1T-NiTe2 (space group P-3m1) was studied in r2SCAN+rVV10, where its N(E) within ~0.2 eV of EF equals 0.507 states/eV per atom, its average band velocity magnitude at EF equals 5.736 10⁵ m/s and its total energy with respect to the R3̄m structure equals -53.18 meV atom⁻¹.
Within DFT-r2SCAN, Pd₇Al₃ intermetallic (space group C2/m) is found to have an a of 13.59 Å, a lattice constant b of 4.054 Å, a lattice parameter c of 5.415 Å, a calculated density of 9.507 g/cm³, an average nearest-neighbor distance ⟨dNN⟩ of 2.536 Å and an angle between the a and c axes of the conventional cell of 104.8 deg.
wurtzite SiGe (space group P63mc) was studied in DFT (LDA), where its Debye temperature ΘD from the average sound velocity equals 469.5 K.
Within DFT-r2SCAN, Co₇Ni intermetallic (space group I4/mmm) is found to have a formation energy from the elements of -0.01 eV per atom.
Within DFT (LDA), α-sodium monouranate ([010]–[100] shear strain: +3%) is found to have a harmonic mean of the directional hole effective masses of 3.539 mₑ, a total energy per atom referenced to zero strain of 1.094 meV atom⁻¹ and a shear stress of 0.899 GPa.
RuCu₅Al₄ intermetallic (space group P3m1) was studied in DFT-HSE06, where its net spin moment equals 0.13 μB/atom.
Mo₇RhNi₂ intermetallic (space group P3m1) (using the Ru₇RhNi₂ cell parameters) was studied in DFT-HSE06, where its computed Eg equals 0.00 eV.
Within DFT-r2SCAN, In2TeSe (space group Fmmm) is found to have an a of 7.049 Å, a lattice constant b of 11.88 Å, a lattice parameter c of 11.89 Å, a calculated density of 5.819 g/cm³, an average nearest-neighbor distance ⟨dNN⟩ of 2.901 Å and a minimum first-shell distance around Se of 2.630 Å.